PET-OMAD-S (machine-learned potential) predicts that tetragonal In2Zn2Zr3Hf (I4mm, no. 107) has a K0 of 101 GPa.
r²SCAN+D3(BJ) predicts that 1T-VTe2 (P-3m1, no. 164) (-4.5% biaxial strain in the (0001) plane) (remark: doubtful) has a lowest optical phonon frequency at Γ (imaginary shown as negative) of 74.25 cm^-1.
DFT (r2SCAN) gives orthorhombic ZnRhMg (Amm2, no. 38) an electronic density of states near the Fermi level (within about 0.2 eV) of 0.244 states/eV per atom.
DFT (PBEsol) gives cubic Zn4RhSc (F-43m, no. 216) (-1.2% uniaxial strain along [001]) (remark: doubtful) a low-frequency dielectric constant of 56.1.